DFT results

| Crystal | Symmetry | Case | Theory | Remark | Result |
|---|---|---|---|---|---|
| VWS4 | #51 | - | optB88-vdW | - | density of electronic states g(E) within roughly 0.4 eV on either side of the Fermi level 0.499 states/eV per atom |
| RhZrAs | #216 | - | DFT (LDA) | doubtful | relative permittivity ε_r (electronic contribution, averaged over directions) 17.19; static refractive index n(0) averaged over directions 4.146 |
| Ti6Al2N | Fm-3m | - | DFT (PBEsol) | - | density of electronic states g(E) within roughly 0.4 eV on either side of the Fermi level 1.058 states/eV per atom |
| MoWS3Se | - | W-site In (In_W) in a sheet, on 1 of 6 sublattice sites | WC | doubtful | vacuum work function 5.59 eV |
| CaSrBa2 | #123 | Sr-site Y (Y_Sr), on 1 of 8 sublattice sites | DFT (r2SCAN) | - | density of electronic states g(E) within roughly 0.4 eV on either side of the Fermi level 1.488 states/eV per atom |
| Pd2ZrMg | - | thin (110)-oriented layer, approximately 9 Å thick, with Sn on the outermost Mg sites | hybrid DFT (HSE06) | doubtful | density of electronic states g(E) within roughly 0.2 eV on either side of the Fermi level 0.521 states/eV per atom |
| Mn6Ge2P (10-10) surface | #189 | 10.9 Å thin film | HSEsol | - | density of electronic states g(E) within roughly 0.2 eV on either side of the Fermi level 0.449 states/eV per atom; near-E_F spin polarization -30.47 %; maximum atom-resolved spin moment 4.010 μ_B |
| GaBNP | - | Ga-site In (In_Ga) in a sheet, on 1 of 8 sublattice sites | DFT (PBEsol) | - | substitution energy E_sub 0.94 eV |
| MgZnGaPN4 | Pc | - | DD-r2SCANH+SOC | - | calculated VBM–CBM gap 4.64 eV |
| SnIr | #164 | Sn-site vanadium, on 1 of 18 sublattice sites | DFT (r2SCAN) | - | density of electronic states g(E) within roughly 0.4 eV on either side of the Fermi level 0.389 states/eV per atom |
| SrCuAs | P-6m2 | (11-20) surface, 6.2 Å film | DFT (r2SCAN) | - | surface energy γ 0.97 J/m^2 |
| SnHf4Ge (101) surface | #124 | 6.3 Å thin film | DFT (r2SCAN) | - | density of electronic states g(E) within roughly 0.2 eV on either side of the Fermi level 0.727 states/eV per atom |
| RbMgP | P4/nmm | - | DFT (r2SCAN) | - | hole effective mass (harmonic mean over directions) 0.766 m0 |
| Fe2GeSi (110) surface | #123 | 3.9 Å thin film | DFT (PBEsol) | - | mean nearest-neighbor separation 2.372 Å; vertical distance between the film's topmost and bottommost nuclei 2.601 Å; separation of the closest pair of atoms 2.346 Å |
| SiC2N4 | Pn-3m | W substituting for Si, 1 in 8 | hybrid DFT (HSE06) | - | calculated largest E_g near the Fermi energy 2.018 eV; calculated gap between the highest occupied and lowest unoccupied levels 1.721 eV; total spin magnetic moment of the cell 2 μ_B; maximum atom-resolved spin moment 0.609 μ_B |
| CuPd2Mg | #225 | - | MACE-MPA-0 (machine-learned potential) | - | polycrystalline P-wave velocity 4.358 km s⁻¹; transverse acoustic velocity v_T in polycrystalline form 2.000 km s⁻¹; Debye temperature derived from elastic moduli 273.7 K |